DFT results

Formula	Space group	Functional	Result
TlInBr2	Fm-3m	r2SCAN+rVV10	min. optical phonon freq. 27 cm⁻¹; wavenumber of the highest vibrational mode at the Brillouin zone center with TO–LO splitting 117 cm⁻¹
Li7Cu4Si4	P-43m, cubic	r2SCAN	average volume per atom 12.7 Å3/atom